Calculated properties

r2SCAN meta-GGA predicts that monoclinic O9Se2Ta2 [P2_1/c, No. 14] has a K0 of 65 GPa.